{"formula": "Na2InI3", "sg": "Immm, orthorhombic", "xc": "DFT (PBEsol)", "remark": "doubtful", "average electron effective mass [mₑ]": 0.37}
{"formula": "SrPt2Cu3", "sg": "P6/mmm, hexagonal", "case": "on the lattice of SrPt2Au3", "xc": "SevenNet-l3i5 (machine-learned potential)", "remark": "without LO-TO splitting", "highest Γ-point phonon frequency [1/cm]": 137}
{"formula": "Rb3AuBr2", "sg": "Immm, orthorhombic", "xc": "evGW0@PBEsol", "computed band gap [eV]": 5.77}
{"formula": "Mg2HgN2", "sg": "I4/mmm, tetragonal", "xc": "rev-vdW-DF2", "remark": "doubtful: it includes the strain energy of another functional's geometry", "ΔH_f [eV atom⁻¹]": -0.35}
{"formula": "RbKMgH4", "sg": "I4mm", "xc": "PBEsol+D4", "remark": "doubtful", "hole effective mass (harmonic mean over directions) [mₑ]": 1.381}
{"formula": "Ga4B3P7", "sg": "R3m, rhombohedral", "xc": "hybrid DFT (HSE06)", "computed E_g (direct) [eV]": 1.842, "hole effective mass (harmonic mean over directions) [mₑ]": 0.259}
{"formula": "Ba2ZnPb", "sg": "Fm-3m, cubic", "xc": "SevenNet-0 (machine-learned potential)", "longitudinal sound velocity v_l (polycrystalline) [km/s]": 2.207, "transverse wave speed c_T in a polycrystalline solid [km/s]": 1.081, "Debye characteristic temperature from elastic data [K]": 107.2}
{"formula": "2H-CuAlO2", "sg": "P63/mmc", "case": "-1.2% biaxial strain in the (11-20) plane", "xc": "DFT (r2SCAN)", "elastic strain energy [meV/atom]": 4.606, "mean biaxial stress (tension positive) [GPa]": -6.336}
{"formula": "BaCaAs2", "sg": "P-6m2, hexagonal", "xc": "SG4", "volume [Å³/atom]": 30.3}
{"formula": "KSbF6", "sg": "Fm-3m, cubic", "xc": "PBEsol+D3(BJ)", "average electron effective mass [mₑ]": 1.06}
{"formula": "TiAs2O6Br2", "sg": "P-3, trigonal", "xc": "rVV10", "remark": "doubtful: the cells may differ in a second way, such as a distortion that only some of them made, so their differences needn't come from the stated change; without LO-TO splitting", "highest Γ-point phonon frequency [1/cm]": 877}
{"formula": "Cs3TlF4", "sg": "R3m, rhombohedral", "case": "-2% biaxial strain in the (0001) plane", "xc": "hybrid DFT (HSE06)", "(0001) out-of-plane strain [%]": 2.106}
{"formula": "In2AlGaSe4", "sg": "I-42m, tetragonal", "xc": "DFT (r2SCAN)", "volume [Å³/atom]": 25.8}
{"formula": "ZnSiN2", "sg": "I-42d, tetragonal", "xc": "HISS", "Debye characteristic temperature from elastic data [K]": 806.0}
{"formula": "epsilon-In2S3", "xc": "r²SCAN+rVV10", "computed band gap [eV]": 1.08, "observed": "In2S3 (β, I41/amd): band gap 2.0 eV"}
{"formula": "W2TiMoTe8", "sg": "P3m1", "xc": "r²SCAN+rVV10", "remark": "without LO-TO splitting", "highest Γ-point phonon frequency [1/cm]": 299}
{"formula": "MgTiGa2", "sg": "P4/mmm, tetragonal", "case": "+1.6% uniaxial strain along [001]", "xc": "AM05", "electronic density of states near the Fermi level (within about 0.2 eV) [states/eV per atom]": 0.372, "avg. Fermi velocity v_F [10⁵ m/s]": 5.269, "elastic strain energy [meV/atom]": 1.855, "uniaxial stress σ (positive in tension) [GPa]": 2.405}
{"formula": "GaCl2Br", "sg": "C2/m, monoclinic", "case": "at 4.5 GPa", "xc": "r²SCAN+D3(BJ)", "computed E_g (direct) [eV]": 4.291}
{"formula": "MoTi", "sg": "Pm-3m, cubic", "xc": "DFT (PBEsol)", "electronic density of states near the Fermi level (within about 0.2 eV) [states/eV per atom]": 1.689, "avg. Fermi velocity v_F [10⁵ m/s]": 4.242}
{"formula": "Cd3Mn3Se4Te2", "sg": "P3m1", "xc": "DFT (PBEsol)", "remark": "not the ground state", "volume [Å³/atom]": 28.2}
{"formula": "Cd4HgTe5", "sg": "R3m, rhombohedral", "case": "at 8 GPa", "xc": "AM05", "volume [Å³/atom]": 30.4}
{"formula": "SbN2S2", "sg": "C2/m", "xc": "HSE12s", "electronic density of states near the Fermi level (within about 0.4 eV) [states/eV per atom]": 0.328}
{"formula": "In5GaAs2Sb4", "sg": "Cm, monoclinic", "xc": "DFT (r2SCAN)", "average bond length from As to its 4 closest atoms [angstrom]": 2.663}
{"formula": "Ta2Ru2CN3", "sg": "Pmm2, orthorhombic", "xc": "hybrid DFT (HSE06)", "electronic density of states near the Fermi level (within about 0.2 eV) [states/eV per atom]": 0.299}